Simulation summary

rev-vdW-DF2 predicts that CH3C(CH3)OH(ads) on W(110) has a shortest bond from adsorbate C to surface W of 2.27 Å, a shortest bond from adsorbate O to surface W of 2.18 Å, a C-C bond length within the adsorbate of 1.52 Å and a C-O bond length within the adsorbate of 1.53 Å.